Computed values

SevenNet-l3i5 (machine-learned potential) gives NbPd2 (I4/mmm) an energy of formation of -0.4 eV per atom.
HSE12s predicts that ZrCu2Zn (Fm-3m, #225) has a density of states within about 0.2 eV of the Fermi level of 0.250 states/eV per atom and a mean Fermi velocity of 6.533 10⁵ m/s.
SG4 predicts that RbKAg2Te2 (11-20) (P-3m1, #164) (11.8 Å film) (remark: doubtful: it includes the strain energy of another functional's geometry) has a surface energy of 0.3 J/m².
DFT-r2SCAN predicts that Hf3TiN (Amm2, #38) has a density of 11.28 g/cm³, a mean distance to the nearest neighbour of 2.175 Å, a lattice constant a of 3.224 Å, a lattice constant b of 7.547 Å, a lattice constant c of 7.229 Å and a mean distance from Ti to its nearest neighbour of 2.093 Å.